1. Pd4Al3Ga3 (space group #10), 1/1 SL: r2SCAN meta-GGA average distance d_avg from Al to the 6 nearest atoms 2.630 angstrom, average distance d_avg from Ga to the 6 nearest atoms 2.632 angstrom